At the PBEsol level, SnCdAg2SSe3 in Cm shows an atomic volume of 26.3 Å^3/atom.

According to PET-OMat-S+D3(BJ) (machine-learned potential), GaInP2 in Cm has a ΔEf of -0.27 eV per atom.